non-crystalline InGaZnO4, O atom (bonded to 1 In, 2 Ga and 1 Zn; 3.39 Å from the defect) at an O vacancy (charge 0; the missing O was bonded to 1 In and 3 Ga; nearest metals Ga at 1.8 Å, Ga at 2.3 Å, Ga at 2.3 Å, In at 2.4 Å and Ga at 3.6 Å) by HSE06 on r2SCAN geometries (remark: such values missed their lab check; a learned potential made the glass; it may ionize in a larger cell) => quadrupole coupling C_Q of ¹⁷O 2.58 MHz